{"formula": "initially bare Ge(100), with buckled dimers (p(2×2)), then modified (added HF: 6.3 per nm²)", "case": "recoil ejection of HF from the surface, kick along the outward normal to the group HF as a whole, which has no covalent bonds to the surface and whose F is outermost, 1.28 nm² cell at 0 K", "xc": "r2SCAN molecular dynamics", "remark": "not checked against measurements", "estimated outward kinetic energy Ek retained by HF after ejection by a recoil of 1.493 eV [eV]": 0.25, "estimated outward kinetic energy Ek retained by HF after ejection by a recoil of 1.939 eV [eV]": 0.74}